When a (10-11)-oriented surface of PtLi8O6 (R-3) (Li-terminated, with O beneath, from the bulk band edges) is calculated with r2SCAN, the electron affinity χ is 1.15 eV.

When a (100)-oriented surface of ordered Mg0.75Zn0.25O (Pm-3m) (MgZnO2-terminated, with Mg2O2 beneath, from the bulk band edges) is calculated with HSE06, the electron affinity χ is 1.23 eV.

When the (010) surface of TmWO4Cl (P-1) (ending in Cl over O, from the bulk band edges) is calculated with HSE06 (remark: 4f levels left out), the electron affinity χ is 4.33 eV.

When a (1110)-oriented surface of ordered ZnSe0.2S0.8 (I-4m2) (Zn5SeS4-terminated, with Zn5SeS4 beneath, from the bulk band edges) is calculated with r2SCAN, the electron affinity χ is 3.75 eV.

We ran HSE06 on a (010)-oriented surface of AlBiBa2S5 (Cmc21) (S-terminated, with Bi beneath, from the bulk band edges) and found that its electron affinity χ is 3.08 eV.

When a (11-1)-oriented surface of Cd2Si2AsP3 (C2) (P-terminated, with Si beneath, from the bulk band edges) is calculated with r2SCAN, the electron affinity χ is 3.95 eV.

When a (001)-oriented surface of ordered Ge0.3125Si0.6875 (P1) (terminated by a half-occupied layer of Ge, with Si, Ge and Si beneath, from the bulk band edges) is calculated with HSE06, the electron affinity χ is 4.03 eV.

We ran r²SCAN+U on a (111)-oriented surface of Mn3KCs2F12 (C2/c) (terminated by F (out of CsF2), with F (out of CsF2) and 2 F beneath, from the bulk band edges) and found that its electron affinity χ is 4.60 eV.

We ran r²SCAN+U on a (100)-oriented surface of calcium-ferrite-type CaCr2O4 (Ca-terminated, with O beneath, from the bulk band edges) and found that its electron affinity χ is 0.65 eV.

We ran HSE06 on a (100)-oriented surface of AuSb2F12 (P-1) (F-terminated, with 2 F beneath, from the bulk band edges) and found that its electron affinity χ is 7.26 eV.

We ran HSE06 on the (100) surface of PrHo3S6 (P21/m) (ending in S over Ho, from the bulk band edges) (remark: 4f levels left out) and found that its electron affinity χ is 3.88 eV.

We ran HSE06 on a (010)-oriented surface of BaH2TeO2F4 (Pmn21) (terminated by 2 O, with 2 H beneath, from the bulk band edges) and found that its electron affinity χ is 1.41 eV.

We ran HSE06 on a (100)-oriented surface of InBa2O3F (P4/nmm) (InBa2O3F-terminated, with InBa2O3F beneath, from the bulk band edges) and found that its electron affinity χ is 0.72 eV.

We ran r2SCAN on a (110)-oriented surface of LTO lanthanum cuprate (Cu-terminated, with La beneath, from the bulk band edges) and found that its electron affinity χ is 2.94 eV.

We ran HSE06 on a (31-1)-oriented surface of TiZrCa2N4 (P2/m) (TiZrCa2N4-terminated, with TiZrCa2N4 beneath, from the bulk band edges) and found that its electron affinity χ is 2.14 eV.

We ran r²SCAN+rVV10 on the (001) surface of C14H12CdN8S2 (P-1) (ending in S over C, from the bulk band edges) and found that its electron affinity χ is 4.85 eV.

When a (101)-oriented surface of Zn2MgTe3 (Cc) (Zn2MgTe3-terminated, with Zn2MgTe3 beneath, from the bulk band edges) is calculated with r²SCAN+rVV10, the electron affinity χ is 3.44 eV.

We ran HSE06 on a (10-1)-oriented surface of MoAlCa2O6 (P21/c) (terminated by 2 O, with O beneath, from the bulk band edges) and found that its electron affinity χ is 3.57 eV.

We ran r2SCAN on a (110)-oriented surface of ordered Ga0.5Al0.5N (I-42d) (GaAlN2-terminated, with GaAlN2 beneath, from the bulk band edges) and found that its electron affinity χ is 2.80 eV.

When a (001)-oriented surface of double perovskite ReLa2LiO6 (La2O2-terminated, with 2 O beneath, from the bulk band edges) is calculated with HSE06, the electron affinity χ is 1.54 eV.

When a (001)-oriented surface of Cr2Te4O11 (P21/c) (O-terminated, with O and Te beneath, from the bulk band edges) is calculated with HSE06, the electron affinity χ is 3.08 eV.

We ran r2SCAN on a (010)-oriented surface of ordered Hf0.5Ti0.5O2 (P-1) (O-terminated, with O and Ti beneath, from the bulk band edges) and found that its electron affinity χ is 4.28 eV.

When the (111) surface of Y3GaS6 (Cmc21) (ending in GaS over S, from the bulk band edges) is calculated with r2SCAN, the electron affinity χ is 3.45 eV.

When the (110) surface of La2NCl3 (Ibam) (ending in half a plane of Cl over Cl, from the bulk band edges) is calculated with r2SCAN, the electron affinity χ is 2.42 eV.

When the (100) surface of LiBeAs (P4/nmm) (ending in LiBeAs over LiBeAs, from the bulk band edges) is calculated with HSE06, the electron affinity χ is 3.02 eV.

We ran HSE06 on a (10-14)-oriented surface of BaNb2O11P2 (R-3c) (O-terminated, with O, O and Nb beneath, from the bulk band edges) and found that its electron affinity χ is 6.01 eV.

When the (010) surface of BaTi2O5 (Pnma) (ending in BaTi2O5 over BaTi2O5, from the bulk band edges) is calculated with r2SCAN, the electron affinity χ is 2.57 eV.

We ran HSE06 on the (110) surface of Ge2ON2 (Cmc21) (ending in GeN over O, from the bulk band edges) and found that its electron affinity χ is 3.47 eV.

When a (111)-oriented surface of ZrHf2Mg3N6 (C2/m) (MgHfN2-terminated, with MgZrN2 beneath, from the bulk band edges) is calculated with r2SCAN, the electron affinity χ is 2.95 eV.

We ran r²SCAN+rVV10 on a (100)-oriented surface of WSn3O6 (C2/c) (terminated by 0.5 Sn (out of Sn2O), with a half-occupied layer of O, a half-occupied layer of O, O, Sn1.5O (out of Sn2O) and SnW beneath, from the bulk band edges) and found that its electron affinity χ is 3.42 eV.

We ran HSE06 on a (210)-oriented surface of SnPtTe (P213) (Sn-terminated, with Pt beneath, from the bulk band edges) and found that its electron affinity χ is 4.48 eV.

We ran r²SCAN+rVV10 on a (100)-oriented surface of Sr3Ge2As4 (P21/c) (terminated by Sr (out of SrGe), with a half-occupied layer of As, Ge, 2 Sr, Ge (out of SrGe) and As beneath, from the bulk band edges) and found that its electron affinity χ is 1.06 eV.